Calculated properties

* dehydrated amorphous SiO2 with strained, exposed Si sites and 1.4 free OH/nm², surface Si atom (bonded to 3 O, and to O of the adsorbate; 1.0 Å below the adsorbate-free surface's top heavy atom) beside reacted benzaldehyde (inserted into a surface Si-O bond), surface coverage 0.69 nm⁻²: HSE06 ΔSCF on r2SCAN+rVV10 geometries (remark: its lab check passed, but had no case like this; one small patch, and a learned potential made the glass; the surface is metastable, as it has a lower form; other products may be lower) core-level Si 2p3/2 binding energy (from the vacuum level of the adsorbate-free surface, calibrated to one measured line) 108.75 eV, core-level Si 2p3/2 binding-energy shift (relative to the substrate's own line) -0.10 eV
* bare Si(100), with buckled dimers (p(2×2)), surface Si atom (bonded to 3 Si, and to Cl of the adsorbate; 0.4 Å below the adsorbate-free surface's top heavy atom) beside intact adsorbed Si2Cl6, coverage 0.85 per nm²: PBEsol ΔSCF on r2SCAN+rVV10 geometries (remark: its lab check passed, but had no case like this; at best metastable, as a reacted form is lower) core-level Si 2p3/2 binding energy (from the vacuum level of the adsorbate-free surface, calibrated to one measured line) 105.24 eV, core-level Si 2p3/2 binding-energy shift (relative to the substrate's own line) 0.90 eV
* bare NiSi(010), in the setting Pnma, whose b is the shortest axis, surface Si atom (bonded to 4 Ni and Si, and to Cl of the adsorbate; 0.1 Å above the adsorbate-free surface's top heavy atom) beside reacted BCl3 (split into BCl2 (on Ni and Si) and Cl (on Si)), coverage 0.89 per nm²: RPBE ΔSCF on r2SCAN+rVV10 geometries (remark: its lab check passed, but had no case like this; the thin slab distorts; the surface is metastable, as it has a lower form; other products may be lower) core-level Si 2p3/2 binding energy (from the Fermi level, calibrated to one measured line) 99.85 eV, core-level Si 2p3/2 binding-energy shift (relative to the substrate's own line) 0.17 eV
* amorphous Si3N4 with 4.3 NH2 and 4.3 NH per nm², Si atom (in F3Si; bonded to 3 F, and to N of the surface) of reacted SiF4 (split into F3Si (on N) and F (on Si)), coverage 0.86 per nm²: PBEsol ΔSCF on r2SCAN+rVV10 geometries (remark: its lab check passed, but had no case like this; one small patch, and a learned potential made the glass; the surface is metastable, as it has a lower form; other products may be lower) core-level Si 2p3/2 binding energy (from the vacuum level of the adsorbate-free surface, calibrated to one measured line) 107.65 eV, core-level Si 2p3/2 binding-energy shift (relative to the substrate's own line) 2.54 eV